Calculated properties

[GGA-PBE] CaAg4Bi2(10-10) (R-3m, No. 166), film thickness 5.6 Å: γ_surf = 0.54 J/m²
[revPBE+D3(BJ)] LiCuS(11-20) (P63/mmc, No. 194), film thickness 3.9 Å (remark: doubtful: it includes the strain energy of another functional's geometry): γ_surf = 1.04 J/m²
[GGA-PBEsol] WMo3N2 (Imm2), (100) surface, 8.4 Å film (remark: doubtful: it includes the strain energy of another functional's geometry): γ_surf = 2.43 J/m²
[GGA-PBEsol] ordered Ta0.25Nb0.75O2(100) (Cmmm, No. 65), film thickness 3.5 Å: γ_surf = 1.30 J/m²
[PET-OMat-S+D3(BJ) (machine-learned potential)] InGaAsBi(11-20) (R3m, No. 160), film thickness 8.9 Å: γ_surf = 0.55 J/m²
[GGA-PBE] Mg3F2Br4 (I4/mmm), (100) surface, 7.8 Å film: γ_surf = 0.07 J/m²
[PW91] α-NaFeO2-type SrHfN2(11-20) (R-3m, No. 166), film thickness 9.9 Å (remark: doubtful: it includes the strain energy of another functional's geometry): γ_surf = 1.41 J/m²
[r²SCAN] CaZrCo4Si4(010) (C2/m, No. 12), film thickness 5.7 Å (remark: doubtful: it includes the strain energy of another functional's geometry): γ_surf = 2.33 J/m²